DFT results

## SiGe₇O₁₆ in P1, No. 1
r²SCAN results
theoretical density: 4.245 g/cm^3
⟨dNN⟩: 1.706 Å
a: 7.333 Å
b lattice parameter: 7.380 Å
c-axis lattice parameter: 7.473 Å
Si–neighbour distance averaged over the 4 closest atoms: 1.621 Å

## Mn₂NiPt₉ in P3̄m1, No. 164
GGA-PBEsol results
theoretical density: 18.56 g/cm^3
⟨dNN⟩: 2.717 Å
a: 5.452 Å
c-axis lattice parameter: 6.687 Å
Mn–neighbour distance averaged over the 12 closest atoms: 2.730 Å
Ni–neighbour distance averaged over the 12 closest atoms: 2.724 Å

## Tl₄SbBi₃ in P4̄3m, No. 215
r²SCAN results
theoretical density: 8.082 g/cm^3
⟨dNN⟩: 2.946 Å
a: 6.853 Å
⟨dNN⟩ (Tl site, 4-fold coordination): 2.968 Å

## MgTiAuZn in F4̄3m, No. 216
r²SCAN results
theoretical density: 8.429 g/cm^3
⟨dNN⟩: 2.776 Å
a: 6.412 Å
⟨dNN⟩ (Ti site, 8-fold coordination): 2.776 Å

## Ti6AlSb2 in P-62m
r²SCAN results
theoretical density: 5.616 g/cm^3
⟨dNN⟩: 2.676 Å
a: 7.091 Å
c-axis lattice parameter: 3.787 Å
⟨dNN⟩ (Al site, 9-fold coordination): 2.626 Å

## Zn2N in Pnnm
r²SCAN results
theoretical density: 6.603 g/cm^3
⟨dNN⟩: 2.089 Å
a: 4.627 Å
b lattice parameter: 5.002 Å
c-axis lattice parameter: 3.147 Å
⟨dNN⟩ (Zn site, 3-fold coordination): 2.110 Å

## Mg₂HgZnSe₄ in P3m1, No. 156
r²SCAN results
theoretical density: 5.004 g/cm^3
⟨dNN⟩: 2.545 Å
a: 4.191 Å
c-axis lattice parameter: 13.75 Å
⟨dNN⟩ (Se site, 4-fold coordination): 2.573 Å

## Au2MgZnAs2 in P-4m2
GGA-PBEsol results
theoretical density: 8.982 g/cm^3
⟨dNN⟩: 2.659 Å
a: 4.308 Å
c-axis lattice parameter: 6.311 Å
⟨dNN⟩ (Au site, 4-fold coordination): 2.670 Å

## CaAu₂In in Fm3̄m, No. 225
r²SCAN results
theoretical density: 10.67 g/cm^3
⟨dNN⟩: 3.027 Å
a: 6.991 Å
⟨dNN⟩ (Au site, 8-fold coordination): 3.027 Å

## Na3LiO2 in P-4m2
HSE results
theoretical density: 2.362 g/cm^3
⟨dNN⟩: 2.295 Å
a: 3.773 Å
c-axis lattice parameter: 5.331 Å
⟨dNN⟩ (O site, 8-fold coordination): 2.311 Å

## HfSe₂ in Pca2₁, No. 29
HSE results
theoretical density: 8.147 g/cm^3
⟨dNN⟩: 2.647 Å
a: 6.676 Å
b lattice parameter: 6.363 Å
c-axis lattice parameter: 6.457 Å
Se-site bond distance averaged over the first neighbor shell: 2.742 Å
measured: HfSe2 (P-3m1): density = 7.46 g/cm³

## L12 CrPt₃, biaxially strained by -0.75% in the (001) plane
r²SCAN results
theoretical density: 18.01 g/cm^3
⟨dNN⟩: 2.734 Å
distance from chromium to the closest atom in its first coordination shell: 2.734 Å
largest Cr–ligand distance in the first coordination shell: 2.756 Å
strain along the (001) plane normal: 0.817 %

## AgCuGa2 in I4/mmm
r²SCAN results
theoretical density: 8.450 g/cm^3
⟨dNN⟩: 2.764 Å
a: 3.909 Å
c-axis lattice parameter: 7.997 Å
⟨dNN⟩ (Ga site, 12-fold coordination): 2.785 Å

## SrMnRhP₂ in I4̄m2, No. 119
GGA-PBEsol results
theoretical density: 5.988 g/cm^3
⟨dNN⟩: 2.457 Å
a: 3.920 Å
c-axis lattice parameter: 11.10 Å
⟨dNN⟩ (Rh site, 4-fold coordination): 2.267 Å

## RuPtAgAl3 in Amm2
r²SCAN results
theoretical density: 9.077 g/cm^3
⟨dNN⟩: 2.541 Å
a: 4.046 Å
b lattice parameter: 4.125 Å
c-axis lattice parameter: 10.63 Å
⟨dNN⟩ (Ag site, 12-fold coordination): 2.769 Å

## MgZnGa in P6₃/mmc, No. 194
r²SCAN results
theoretical density: 5.090 g/cm^3
⟨dNN⟩: 2.656 Å
a: 4.329 Å
c-axis lattice parameter: 6.409 Å
⟨dNN⟩ (Mg site, 12-fold coordination): 2.969 Å